ordered KMg0.5Zn0.5F3 [P4/mmm] was studied in r2SCAN, where its dNN(Mg–F) equals 1.98 Å, its dNN(Zn–F) equals 2.01 Å and its dNN(K–F) equals 2.84 Å.
LaCu2Al4Si [Pmm2] was studied in r2SCAN, where its dNN(Cu–Al) equals 2.41 Å, its dNN(Cu–Si) equals 2.44 Å and its dNN(La–Al) equals 3.20 Å.
Fe2Co5 [R-3m] was studied in r2SCAN, where its distance between nearest cobalt atoms equals 2.42 Å and its dNN(Fe–Co) equals 2.43 Å.
Within r2SCAN, V4Mo2Cr3 [P-3m1] is found to have a distance between nearest chromium atoms of 2.55 Å, a dNN(V–Cr) of 2.57 Å and a dNN(V–Mo) of 2.57 Å.
MnRh3S4 [P-43m] was studied in r2SCAN, where its dNN(Mn–S) equals 2.20 Å and its dNN(Rh–S) equals 2.29 Å.
NbFeIrPt [I-4m2] was studied in r2SCAN, where its dNN(Fe–Ir) equals 2.74 Å, its dNN(Nb–Ir) equals 2.74 Å and its dNN(Nb–Pt) equals 2.74 Å.
Within r2SCAN, Ca6Ga2O [P2_1/c] is found to have a dNN(Ca–O) of 2.40 Å and a dNN(Ca–Ga) of 3.03 Å.
Within r²SCAN+rVV10, (H3O)2SO4·6H2O [Cc] is found to have a dNN(H–O) of 0.98 Å and a dNN(S–O) of 1.48 Å.
Within r²SCAN+rVV10, RuMo2Te4 [P-1] is found to have a distance between nearest molybdenum atoms of 2.65 Å, a dNN(Ru–Te) of 2.66 Å and a dNN(Mo–Te) of 2.70 Å.
Within r2SCAN, YNi4Al8 [I4/mmm] is found to have a dNN(Ni–Al) of 2.49 Å and a dNN(Y–Al) of 2.94 Å.
Er3Cu4Sn4 [C2/m] was studied in r2SCAN, where its dNN(Cu–Sn) equals 2.59 Å, its distance between nearest copper atoms equals 2.61 Å, its dNN(Er–Sn) equals 3.01 Å and its dNN(Er–Cu) equals 3.03 Å.
Within r²SCAN+U+rVV10, TlAgCo2Br6 [C2/c] is found to have a dNN(Co–Br) of 2.38 Å, a dNN(Ag–Br) of 2.80 Å and a dNN(Tl–Br) of 3.25 Å.
CoNpF6 [C2/m] was studied in r²SCAN+U, where its dNN(Co–F) equals 2.03 Å and its dNN(Np–F) equals 2.17 Å.
LaRu3B2 [P6/mmm] was studied in r2SCAN, where its dNN(Ru–B) equals 2.21 Å and its distance between nearest lanthanum atoms equals 3.02 Å.
Within r²SCAN+rVV10, ordered Cs0.5K0.5CdSb [P-3m1] is found to have a dNN(Cd–Sb) of 2.79 Å, a dNN(K–Cd) of 3.69 Å and a dNN(Cs–Sb) of 4.02 Å.
Within r²SCAN+rVV10, C22H15Cl2O6P [P1] is found to have a dNN(H–O) of 1.01 Å, a dNN(C–H) of 1.08 Å, a dNN(C–O) of 1.21 Å, a distance between nearest carbon atoms of 1.38 Å, a dNN(P–O) of 1.75 Å and a dNN(C–Cl) of 1.77 Å.
TaNb2S6 [C2/m] was studied in r²SCAN+rVV10, where its dNN(Nb–S) equals 2.44 Å and its dNN(Ta–S) equals 2.45 Å.
Within r²SCAN+rVV10, BaAcAlSe4 [P21/m] is found to have a dNN(Al–Se) of 2.36 Å, a dNN(Ac–Se) of 3.12 Å and a dNN(Ba–Se) of 3.25 Å.
BaZnSnSb2 [Cmc2_1] was studied in r²SCAN+rVV10, where its dNN(Zn–Sb) equals 2.76 Å, its dNN(Sn–Sb) equals 2.97 Å and its dNN(Ba–Sb) equals 3.47 Å.
Cs3Rb2VF9 [P-1] was studied in r²SCAN+U, where its dNN(V–F) equals 1.84 Å, its dNN(Rb–F) equals 2.63 Å and its dNN(Cs–F) equals 2.85 Å.
Within r2SCAN, Rh4CuIn3 [P4/mmm] is found to have a dNN(Rh–Cu) of 2.70 Å and a dNN(Rh–In) of 2.70 Å.
RbKHF [R3m] was studied in r2SCAN, where its dNN(K–F) equals 2.72 Å, its dNN(K–H) equals 2.81 Å and its dNN(Rb–F) equals 2.81 Å.
CaTi2SnO6 [Amm2] was studied in r2SCAN, where its dNN(Ti–O) equals 1.74 Å, its dNN(Sn–O) equals 2.22 Å and its dNN(Ca–O) equals 2.41 Å.
Within r2SCAN, ZrRuGa2 [P2_1/m] is found to have a distance between nearest gallium atoms of 2.50 Å, a dNN(Ru–Ga) of 2.55 Å and a dNN(Zr–Ru) of 2.73 Å.